Calculated properties

PBEsol gives a 4-atom Nb cluster on bare TiC(100) (lowest form found, unreacted with the surface) (remark: the same calculation in r2SCAN+rVV10 missed its lab check; rests on an intact structure that is metastable against reacting with the surface) an energy required to detach a single atom from the cluster onto the bare surface as an isolated adatom of 1.78 eV.